DFT results

DFT-PBEsol predicts that a neutral N vacancy (site 2 of 6) in YScAlN3 [P3m1] (48-atom cell) has a theoretical energy gap between occupied and unoccupied states of 0.000 eV.

DFT-PBEsol predicts that a (100)-oriented CaVAs2O8 surface [C2/m, #12] (12.0 Å slab) has a max. atomic spin moment m_s of 0.167 μ_B.

DFT-PBEsol gives Sc2Co3Cu4 [Fmmm] a theoretical energy gap of 0.00 eV.

SevenNet-l3i5 (machine-learned potential) gives the (10-10) surface of Y2FeCo3 [P63/mmc] (8.8 Å film) a surface energy per unit area of 1.02 J/m².

optPBE-vdW gives a (100)-oriented Cu8Se surface [I4/mmm, #139] (15.6 Å slab) (remark: doubtful) an average DOS within approximately ±0.2 eV of the Fermi level of 0.304 states/eV per atom.

DFT (r2SCAN) predicts that Zn substituting for B (site 1 of 6) in B8N3P4As [Pmm2] (6.25% Zn) has an a-axis lattice constant of 3.023 Å, a b of 6.185 Å, a c lattice constant of 8.553 Å, an average distance from the impurity site to the 2 nearest atoms of 1.926 Å and a per-atom volume change ΔV/V_0 of 3.921 %.

r2SCAN+rVV10 predicts that a Nb-on-Mo substitution (Nb_Mo) in double perovskite Sr2FeMoO6 [I4/m, #87] (1 out of 4) has an average DOS within approximately ±0.4 eV of the Fermi level of 0.159 states/eV per atom, a degree of spin polarisation around E_F of -99.05 %, a net spin magnetic moment per cell of 17 μ_B and a max. atomic spin moment m_s of 3.887 μ_B.

DFT-PBEsol predicts that a (100)-oriented CaAlSi surface [I4_1md, #109] (8.4 Å slab) has a work function φ of 3.71 eV.

HISS gives the (010) surface of NbCoB2 [Pnma] (4.7 Å film) an average DOS within approximately ±0.2 eV of the Fermi level of 0.358 states/eV per atom.

DFT-PBEsol predicts that the (110) surface of Ta3Pt4 [I4/mmm] (11.9 Å film) has a work function φ of 4.91 eV.

hybrid DFT (HSE06) predicts that BaCa4Te3Se2 [Cm, #8] has a crystal density of 4.350 g/cm³, an average nearest-neighbor distance of 3.088 Å, an a-axis lattice constant of 14.92 Å, a b of 4.470 Å, a c lattice constant of 11.02 Å and a ∠(a, c) of the conventional cell of 119.4 deg.

hybrid DFT (HSE06) gives a (11-20)-oriented SrCuGe surface [P-6m2, #187] (10.4 Å slab) a theoretical energy gap of 0.00 eV.

HSEsol predicts that SnGeCSi5 [P222] has a theoretical energy gap of 0.00 eV.

PET-OMat-S (machine-learned potential) predicts that NbNi [P4/mmm, #123] has a mean atomic volume of 14.4 A^3/atom.

DFT-PBEsol gives PbSnSSe [Cm, #8] a B_0 of 57 GPa.

HISS predicts that the (11-20) surface of CoCu6Al [R-3m] (8.0 Å film) has a theoretical energy gap of 0.00 eV.

DFT-PBEsol gives a neutral native La interstitial (La_i) in La2Pt3AuSi4 [P-4m2, #115] (vs. pure elements, 30 atoms/cell) a ΔE_f of 4.61 eV.

HISS predicts that NbPd2 [Fmmm, #69] has a theoretical energy gap of 0.00 eV.

DFT (r2SCAN) gives PbGeSi14C4 [P1, #1] a mean atomic volume of 16.7 A^3/atom.

optB88-vdW predicts that Hf4O [Pm-3m, #221] has an average DOS within approximately ±0.4 eV of the Fermi level of 0.751 states/eV per atom.

DFT (LDA) gives Sn7C [P-43m, #215] an average DOS within approximately ±0.4 eV of the Fermi level of 0.369 states/eV per atom.

MACE-MPA-0+D3(BJ) (machine-learned potential) predicts that a freestanding sheet of GeSbSe [C2/m, #12] (2L) has a cleavage energy of 0.47 J/m².

r2SCAN+rVV10 gives CoNi2Cu2Al5 [P4mm] (remark: doubtful) a degree of spin polarisation around E_F of -3.34 %.

hybrid DFT (HSE06) gives RbICl [P-1, #2] a mean atomic volume of 42.9 A^3/atom.